Simulation summary

ordered Ga0.5Al0.5P0.875As0.125 (space group #156), uniaxial strain ∥ [0001]: +1%, transverse dimensions constant; GLLB-SC; hole conductivity effective mass (directional harmonic mean) 0.307 mₑ